{"compound": "porous organosilicate glass (SiCOH) with a CH3:Si ratio of 2:3 (Si27C18O45H54 model)", "system": "reaction Si-O + HBr → Si-Br + H-O of one molecule with one Si-O bond, site selected for a low-energy activated complex, Si–O distance 1.64 Å, first shell of 3 O and 1 C for the attacked Si and 2 Si for the leaving O, Si–O–Si = 128°", "method": "r2SCAN on r2SCAN+rVV10 geometries", "remark": "not checked against measurements; the glass is a bond-switching model", "pre-reactive complex energy relative to the separated reactants (free molecule and empty glass) [eV]": -0.17}